DFT results

Compound  Case  Theory  Remark  Result
a Ge dangling bond (backed by three Ge) near the interface of GeO2 on Ge(001)  0.9 Å into the Ge from interface 1, total charge 0, reaction: Ge• + HCl → Ge-Cl + H  r²SCAN + harmonic transition-state theory  one path at one site in one model; an end point may not be fully relaxed; may include a change elsewhere in the stack; only H's modes are counted; no tunnelling; not checked against measurements  hydrogen-to-deuterium isotope effect on the forward reaction rate at 125 °C 3.7; hydrogen-to-deuterium isotope effect on the forward reaction rate at 400 °C 2.2; hydrogen-to-deuterium isotope effect on the backward reaction rate at 125 °C 1.4; hydrogen-to-deuterium isotope effect on the backward reaction rate at 400 °C 1.4
a regular Si-O bond near the interface of amorphous Y2O3 on amorphous SiO2  0.7 Å into the amorphous SiO2 from interface 1, total charge 0, reaction: Si-O + H2 → Si-H + H-O  r²SCAN + harmonic transition-state theory  one path at one site in one model; may include a change elsewhere in the stack; only H's modes are counted; no tunnelling; not checked against measurements  hydrogen-to-deuterium isotope effect on the forward reaction rate at 125 °C 1.5; hydrogen-to-deuterium isotope effect on the forward reaction rate at 400 °C 1.6; hydrogen-to-deuterium isotope effect on the backward reaction rate at 125 °C 3.0; hydrogen-to-deuterium isotope effect on the backward reaction rate at 400 °C 2.0
Si dangling bond with two Si and one O back-bonds near the SiO2/Si(001) interface (model 3)  0.7 Å into the Si from interface 2, total charge 0, reaction: Si-H + H′2 → Si-H′ + HH′  r²SCAN + harmonic transition-state theory  one path at one site in one model; only H's modes are counted; no tunnelling; the same calculation in HSE06 missed its lab check  hydrogen-to-deuterium isotope effect on the forward reaction rate at 125 °C 3.0; hydrogen-to-deuterium isotope effect on the forward reaction rate at 400 °C 2.4
an O vacancy near the interface of amorphous Al2O3 on β-Ga2O3(-201)  1.4 Å into the amorphous Al2O3 from interface 1, total charge +2, reaction: H in the O vacancy + H on a nearby anion → the vacancy + H2  r²SCAN + harmonic transition-state theory  one path at one site in one model; only H's modes are counted; no tunnelling; not checked against measurements  hydrogen-to-deuterium isotope effect on the forward reaction rate at 125 °C 3.1; hydrogen-to-deuterium isotope effect on the forward reaction rate at 400 °C 2.1; hydrogen-to-deuterium isotope effect on the backward reaction rate at 125 °C 1.8; hydrogen-to-deuterium isotope effect on the backward reaction rate at 400 °C 1.9
defect-free N site near the interface of Si4O5N2 on the Si(001) substrate  0.6 Å into the Si from interface 1, total charge +1, reaction: H in a bond of the channel → H on the interface's N  r²SCAN + harmonic transition-state theory  one path at one site in one model; only H's modes are counted; no tunnelling; not checked against measurements  hydrogen-to-deuterium isotope effect on the forward reaction rate at 125 °C 2.0; hydrogen-to-deuterium isotope effect on the forward reaction rate at 400 °C 1.6
Ge dangling bond backed by two Si and one Ge near the interface of SiO2 on relaxed Si0.5Ge0.5(001)  0.5 Å into the Si0.5Ge0.5 from interface 2, total charge -1, reaction: Ge-H + H in a bond of the channel → bare Ge + H2  r²SCAN + harmonic transition-state theory  one path at one site in one model; the bonds that change differ from those named; may include a change elsewhere in the stack; only H's modes are counted; no tunnelling; the same calculation in HSE06 missed its lab check  hydrogen-to-deuterium isotope effect on the forward reaction rate at 125 °C 3.2; hydrogen-to-deuterium isotope effect on the forward reaction rate at 400 °C 2.1; hydrogen-to-deuterium isotope effect on the backward reaction rate at 125 °C 2.8; hydrogen-to-deuterium isotope effect on the backward reaction rate at 400 °C 2.4
Si dangling bond back-bonded to three N atoms near the interface of Si3N4 on the polar faces of Al0.25Ga0.75N  1.0 Å into the amorphous Si3N4 from interface 2, the N face, (000-1), of Al0.25Ga0.75N against Si3N4, total charge 0, reaction: Si-H + NH3 → Si-NH2 + H2  r²SCAN + harmonic transition-state theory  one path at one site in one model; only H's modes are counted; no tunnelling; not checked against measurements  hydrogen-to-deuterium isotope effect on the forward reaction rate at 125 °C 4.2; hydrogen-to-deuterium isotope effect on the forward reaction rate at 400 °C 2.3; hydrogen-to-deuterium isotope effect on the backward reaction rate at 125 °C 1.8; hydrogen-to-deuterium isotope effect on the backward reaction rate at 400 °C 1.7
C dangling bond back-bonded to three C atoms near the SiO2/diamond(111) interface  0.7 Å into the diamond from interface 1, total charge 0, reaction: C• + H2O → C-OH + H  r²SCAN + harmonic transition-state theory  one path at one site in one model; an end point may not be fully relaxed; only H's modes are counted; no tunnelling; not checked against measurements  hydrogen-to-deuterium isotope effect on the forward reaction rate at 125 °C 8.1; hydrogen-to-deuterium isotope effect on the forward reaction rate at 400 °C 3.4; hydrogen-to-deuterium isotope effect on the backward reaction rate at 125 °C 1.3; hydrogen-to-deuterium isotope effect on the backward reaction rate at 400 °C 1.4